Computed values

We ran HISS on tetragonal LaRh2Si2N [I4/mmm] ((100)-plane biaxial strain: +4.5%) and found that its density of states N(E) averaged over approximately E_F ± 0.2 eV is 0.291 states/eV per atom, its strain energy is 55.20 meV/atom and its ⟨σ_∥⟩ (tension positive) is 11.78 GPa. We ran HSE on IrPtAl2 [Cmmm] and found that its density of states N(E) averaged over approximately E_F ± 0.2 eV is 0.178 states/eV per atom, its average electron speed at the Fermi level is 11.36 10⁵ m/s, its shear modulus (VRH average) is 106.5 GPa, its polycrystalline Young's modulus (Hill) is 276.6 GPa, its Voigt-Reuss-Hill Poisson ratio ν_VRH is 0.299 and its longitudinal sound speed in the polycrystalline material is 5.296 km s⁻¹. When trigonal BaMgPd2Cd2 [P-3m1] (at the lattice parameters of BaMgPd2Zn2) is calculated with AM05, the density of states N(E) averaged over approximately E_F ± 0.2 eV is 0.380 states/eV per atom. We ran GGA-PBEsol on WMoRu5Ir [Amm2] and found that its density of states N(E) averaged over approximately E_F ± 0.2 eV is 0.855 states/eV per atom, its shear modulus (VRH average) is 200.1 GPa, its polycrystalline Young's modulus (Hill) is 502.6 GPa, its Voigt-Reuss-Hill Poisson ratio ν_VRH is 0.256, its longitudinal sound speed in the polycrystalline material is 6.463 km s⁻¹ and its aggregate shear-wave velocity V_S is 3.700 km s⁻¹. When V3Pt5 [Amm2] is calculated with GGA-PBEsol, the density of states N(E) averaged over approximately E_F ± 0.2 eV is 0.969 states/eV per atom. We ran r²SCAN on Sn4GeSi3 [R3m] (+2.25% shear strain between [1-100] and [0001]) (remark: doubtful) and found that its density of states N(E) averaged over approximately E_F ± 0.2 eV is 0.166 states/eV per atom. When MgZrIrRh [F-43m] (on the lattice of MgTiIrRh) is calculated with r²SCAN, the density of states N(E) averaged over approximately E_F ± 0.2 eV is 0.172 states/eV per atom, the average electron speed at the Fermi level is 5.244 10⁵ m/s, the free-carrier plasma energy averaged over all directions is 2.989 eV and the (ρλ)_avg over directions is 35.41 10⁻¹⁶ Ω m². We ran HSE on hexagonal Ti2Zn [P-62m] (remark: doubtful: it relaxed to a cell whose proportions differ from the given one's by over 8%) and found that its density of states N(E) averaged over approximately E_F ± 0.2 eV is 0.509 states/eV per atom, its shear modulus (VRH average) is 62.53 GPa, its polycrystalline Young's modulus (Hill) is 158.5 GPa, its C11 is 182.6 GPa, its C12 is 66.25 GPa and its C13 is 79.77 GPa. We ran rev-vdW-DF2 on AuIn [P21/m] and found that its density of states N(E) averaged over approximately E_F ± 0.2 eV is 0.300 states/eV per atom and its average electron speed at the Fermi level is 10.90 10⁵ m/s. When Sc2FeCuCo4C2 [I4/mmm] (at 4 GPa) is calculated with HSE, the density of states N(E) averaged over approximately E_F ± 0.2 eV is 0.375 states/eV per atom. We ran HSE on rhombohedral Y2TeS [R-3m] and found that its density of states N(E) averaged over approximately E_F ± 0.2 eV is 0.241 states/eV per atom and its average electron speed at the Fermi level is 3.997 10⁵ m/s. When MgRh2Al [P4/mmm] is calculated with GGA-PBEsol, the density of states N(E) averaged over approximately E_F ± 0.2 eV is 0.299 states/eV per atom, the average electron speed at the Fermi level is 7.246 10⁵ m/s, the shear modulus (VRH average) is 97.93 GPa, the polycrystalline Young's modulus (Hill) is 247.0 GPa, the C11 is 310.3 GPa and the C12 is 93.53 GPa. We ran r²SCAN on rhombohedral Sc2TeSe [R3m] and found that its density of states N(E) averaged over approximately E_F ± 0.2 eV is 0.267 states/eV per atom, its average electron speed at the Fermi level is 2.508 10⁵ m/s and its energy per atom referenced to the P63/mmc structure is 42.55 meV/atom. We ran r²SCAN+rVV10 on rhombohedral GeSbTe3 [R3m] (uniaxial ε_[1-100] = -2.4%, ε_⊥ = 0) and found that its density of states N(E) averaged over approximately E_F ± 0.2 eV is 0.421 states/eV per atom, its strain energy is 4.184 meV/atom and its uniaxial stress (tension positive) is -1.874 GPa. When trigonal GaAlNAs [P3m1] is calculated with r²SCAN+rVV10, the density of states N(E) averaged over approximately E_F ± 0.2 eV is 0.064 states/eV per atom. When Cu5AgSi [P4/mmm] (on the lattice of Pd5AgSi) is calculated with HISS, the density of states N(E) averaged over approximately E_F ± 0.2 eV is 0.313 states/eV per atom. We ran r²SCAN+D4+SOC on tetragonal LaCu4 [I4/mmm] and found that its density of states N(E) averaged over approximately E_F ± 0.2 eV is 0.411 states/eV per atom. When orthorhombic VRu3 [Pmm2] is calculated with HSE, the density of states N(E) averaged over approximately E_F ± 0.2 eV is 0.691 states/eV per atom and the average electron speed at the Fermi level is 4.239 10⁵ m/s. We ran HSE on tetragonal ZrTiNi2Ge4 [P4mm] (external pressure of 5 GPa) and found that its density of states N(E) averaged over approximately E_F ± 0.2 eV is 0.424 states/eV per atom. We ran r²SCAN+SOC on orthorhombic Ga3SbNAs3 [Amm2] (at the lattice parameters of Ga3AlNAs3) and found that its density of states N(E) averaged over approximately E_F ± 0.2 eV is 0.310 states/eV per atom. We ran HSE on cubic VZn3 [Fm-3m] and found that its density of states N(E) averaged over approximately E_F ± 0.2 eV is 0.204 states/eV per atom, its electron spin polarization in an energy window around E_F is 6.62 %, its shear modulus (VRH average) is 51.33 GPa, its polycrystalline Young's modulus (Hill) is 129.0 GPa and its Voigt-Reuss-Hill Poisson ratio ν_VRH is 0.257. We ran GGA-PBEsol on monoclinic W2SiGe3 [C2] (at the lattice parameters of Ti2SiGe3) and found that its density of states N(E) averaged over approximately E_F ± 0.2 eV is 0.379 states/eV per atom, its free-carrier plasma energy averaged over all directions is 3.149 eV and its (ρλ)_avg over directions is 21.15 10⁻¹⁶ Ω m². When Zr5Ga [P4/mmm] is calculated with LDA, the density of states N(E) averaged over approximately E_F ± 0.2 eV is 1.055 states/eV per atom. When monoclinic Cu2ZnPbO4 [C2/m] is calculated with LDA, the density of states N(E) averaged over approximately E_F ± 0.2 eV is 0.397 states/eV per atom. When A15 Mo3Si is calculated with LDA (remark: doubtful), the density of states N(E) averaged over approximately E_F ± 0.2 eV is 0.401 states/eV per atom. We ran GGA-PBEsol on Ni3Sn [I4/mmm] (-2% biaxial strain in the (110) plane) and found that its density of states N(E) averaged over approximately E_F ± 0.2 eV is 0.633 states/eV per atom, its average electron speed at the Fermi level is 4.090 10⁵ m/s, its strain energy is 8.720 meV/atom and its ⟨σ_∥⟩ (tension positive) is -5.511 GPa. We ran GGA-PBEsol on trigonal SrMgPt2Si2 [P-3m1] and found that its density of states N(E) averaged over approximately E_F ± 0.2 eV is 0.377 states/eV per atom, its shear modulus (VRH average) is 43.62 GPa, its polycrystalline Young's modulus (Hill) is 114.0 GPa, its C11 is 198.7 GPa, its C12 is 87.57 GPa and its C13 is 57.90 GPa. We ran LDA on orthorhombic La2ZnCu [Amm2] and found that its density of states N(E) averaged over approximately E_F ± 0.2 eV is 1.073 states/eV per atom and its average electron speed at the Fermi level is 2.689 10⁵ m/s. We ran GGA-PBEsol on TiNi2Si [P63/mmc] (on the lattice of ScNi2Si) and found that its density of states N(E) averaged over approximately E_F ± 0.2 eV is 0.855 states/eV per atom. We ran SOGGA11 on RhAl3 [Pm-3n] and found that its density of states N(E) averaged over approximately E_F ± 0.2 eV is 0.178 states/eV per atom, its shear modulus (VRH average) is 78.88 GPa, its polycrystalline Young's modulus (Hill) is 195.6 GPa, its C11 is 242.3 GPa, its C12 is 66.89 GPa and its C44 is 73.48 GPa. We ran HSE on hexagonal V4ZnSnC2 [P-6m2] and found that its density of states N(E) averaged over approximately E_F ± 0.2 eV is 0.451 states/eV per atom. We ran r²SCAN+D3(BJ)-ATM on tetragonal LaAuCdGe2 [I-4m2] and found that its density of states N(E) averaged over approximately E_F ± 0.2 eV is 0.459 states/eV per atom.